| formula | space group | system | theory | remark | smallest-magnitude principal value of the ²⁵Mg hyperfine tensor [MHz] | intermediate-magnitude principal value of the ²⁵Mg hyperfine tensor [MHz] | ²⁵Mg principal hyperfine coupling constant of largest magnitude [MHz] |
|---|---|---|---|---|---|---|---|
| 4H-SiC | P6_3mc | Mg–C defect pair (Mg_Si–C_Si), 4H polytype, charge -1, spin 1/2, on the quasi-cubic site of Si and the quasi-cubic site of Si, about C1 symmetry, nucleus: Mg with 4 C at 2.07 to 2.26 Å, part of the defect, 2.26 Å from the atom with the most spin | hybrid DFT (HSE06) | the isotropic part lacks core polarization | -2.19 | 7.18 | 7.20 |